Computed values

Compound, System, Functional, Remark, Initial-state contribution to the In 1s binding energy shift from the average over In atoms in the defect-free film [eV], Initial-state ΔBE(In 1s) vs. the same atom without the defect [eV]
amorphous InGaZnO4 (cooled at 270 K/ps), "In atom (bonded to 5 O; to 6 O without the defect; 3.95 Å from the defect) at an O vacancy (charge 0; the missing O was bonded to 2 In and 1 Ga; nearest metals Ga at 1.1 Å, In at 2.0 Å, In at 3.0 Å, Zn at 3.2 Å and In at 3.6 Å)", r2SCAN, not checked against measurements; a learned potential made the glass; includes a lasting rearrangement of the glass; with the core hole its sign may differ, 0.22, 0.03